compound & space group & method & remark & result \\
\hline
CaBeGe2As4 & I-4 & B3LYP & - & computed band gap 1.2 eV \\
MgHgSeS & P3m1 & HSE06 & - & computed band gap 1.5 eV \\
Ba1 O6 Si1 Te1 & P312 & HSE06 & - & computed least direct gap 5.65 eV; computed band gap with spin-orbit coupling 5.44 eV; density 5.17 g/cm³; energy above competing phases 24 meV/atom \\
olivine-type CaMgGeO$_{4}$ (121) surface & - & r2SCAN & perhaps lowered by a distortion & surface energy 1.2 J/m2 \\
Ag1 Cu1 Hg1 S4 Sn1 & I$\bar{4}$ & Boltzmann equation in r2SCAN & without scattering by electrons & ratio of the best direction's lattice thermal conductivity to the worst's at 300 K by the Boltzmann equation in r2SCAN 1.23; lattice thermal conductivity in its worst direction at 300 K by the Boltzmann equation in r2SCAN 0.86 W/(m K); mean lattice thermal conductivity in r2SCAN at 300 K 0.993 W/(m K) \\
S1 Se1 Tl1 (11$\bar{1}$) surface & C2 & r2SCAN+rVV10 & perhaps lowered by a distortion & surface energy 0.3 J/m2 \\
Bi2 In2 Sr1 (0001) surface & P6$_{3}$/mmc & r2SCAN+rVV10 & - & surface energy 0.6 J/m2 \\
B2 RuAl & - & r2SCAN & - & resistivity at 300 K of a square wire 8 nm wide in r2SCAN, with any correction for spin-orbit coupling 11.6 μΩ cm; Drude lifetime of the electrons at 300 K 11.24 fs; phonon-limited resistivity at 77 K by Ziman's formula in r2SCAN, with any correction for spin-orbit coupling 0.91 μΩ cm; plasma energy in r2SCAN 8.02 eV; rise of the phonon-limited resistivity with temperature at 300 K in r2SCAN, with any correction for spin-orbit coupling 0.373 % per K; ratio of the highest to the lowest resistivity by direction in r2SCAN, with any correction for spin-orbit coupling 1.00 \\